DFT results

hybrid DFT (HSE06) gives the complex formed by the O self-interstitial and Hf at the In position in IGZO (InGaZnO<sub>4</sub>) [P2/m, no. 10] (Ga and Zn ordered in rows, charge 0, spin 1/2, on the In site with 6 O at a mean 2.19 Å, about Cs symmetry, nucleus: O with 1 O at 2.02 Å, 1 Zn at 2.07 Å, 1 Hf at 2.08 Å and 1 In at 2.08 Å, part of the defect and with the most spin, mean of 2 alike) (remark: this charge is never the stable one) a ¹⁷O A-tensor eigenvalue of smallest magnitude of 16.7 MHz, an oxygen-17 hyperfine interaction tensor eigenvalue with the middle absolute value of 18.0 MHz, a largest-magnitude principal value of the ¹⁷O hyperfine tensor of -228 MHz and a core-polarization contribution to the ¹⁷O isotropic hyperfine coupling constant of 71.7 MHz.
B2GP-PLYP-D3(BJ)//ωB97X-D3(BJ) gives the gas-phase electron–RuCl2Br2 collision process yielding the RuCl2Br⁺ fragment ion, a neutral Br atom and 2 free electrons (remark: not checked against measurements; a ground state's spin is unsure) a minimum energy thermochemically required for the reaction at 0 K of 11.39 eV.
optB88-vdW//rev-vdW-DF2 gives the reaction Ti(CH3)Cl3(g) + 7/2 SiH3N(CH3)2(g) → TiSi2(s) + 7/2 CH3NCH2(g) + 3/2 SiCl2(g) + 13/2 H2(g) + CH4(g) (remark: this method missed its lab check, putting depositions too far uphill) an E<sub>elec</sub>(products) − E<sub>elec</sub>(reactants) of 6.25 eV, a thermodynamic driving force as ΔG of reaction at 200 °C, each gas at 1 bar of 0.79 eV, a thermodynamic driving force as ΔG of reaction at 300 °C, each gas at 1 bar of -0.18 eV and a thermodynamic driving force as ΔG of reaction at 400 °C, each gas at 1 bar of -1.16 eV.
DFT (r2SCAN) gives an O atom (bonded to 2 In and 1 Ga; 3.83 Å from the defect) at interstitial H (charge -1; as H on metal; nearest metals Ga at 1.6 Å, In at 1.9 Å, Ga at 2.7 Å, In at 2.9 Å and Ga at 3.0 Å) in amorphous InGaO_x (In/Ga = 1/1) (remark: not checked against measurements; a learned potential made the glass; usually not the lowest form at this charge; without the cell's charged background, about 0.2 eV higher per unit of positive charge; with the core hole its sign may differ) an O 1s XPS binding energy shift (initial-state approximation) referenced to the mean of all O sites in the defect-free film of -0.38 eV and an initial-state ΔBE(O 1s) vs. the same atom without the defect of -0.19 eV.
DFT (r2SCAN) predicts that iridium (Ir) [Fm-3m, no. 225] (in tension along [100], other stresses relaxed) (remark: past the first instability in r2SCAN) has a shortest Ir–Ir bond length at peak stress among bonds present in the unstrained crystal of 2.59 Å and a largest separation of initially neighboring iridium atoms at the highest stress reached of 2.98 Å.
LAK ΔSCF on r2SCAN geometries gives a W atom (bonded to 1 O at 2.41 Å, 8 W at 2.57 to 3.22 Å and 1 Al at 2.69 Å; bonded to the added Al; in the electrode's outer plane) at Al on W's site (in the electrode's outer plane) in a stack of m-HfO<sub>2</sub>(010) between two W(110) contacts (5.6 extra O/nm²) (remark: atoms' shifts narrowly missed their lab check; one small model of the interface) a W 4f BE shift vs. the same atom without the defect of -0.26 eV.
DFT (r2SCAN) gives missing oxygen atom in amorphous In-Ga-Zn oxide with In, Ga and Zn in the atomic ratio 1:1:4 (24 sampled sites that can trap electrons, Fermi level at the conduction band minimum) (remark: a learned potential made the glass; not checked against measurements) a fraction of sites where charge state +2 has the lowest formation energy of 75 % and a fraction of sites where charge state 0 has the lowest formation energy of 25 %.
B2GP-PLYP-D3(BJ)//ωB97X-D3(BJ) gives the gas-phase ion-pair formation e⁻ + Ir(acac)(cod) → Ir(acac)⁻ + cod⁺ + e⁻ (acac: acetylacetonato, cod: 1,5-cyclooctadiene) (remark: not checked against measurements; a ground state's spin is unsure) a minimum energy thermochemically required for the reaction at 0 K of 13.37 eV.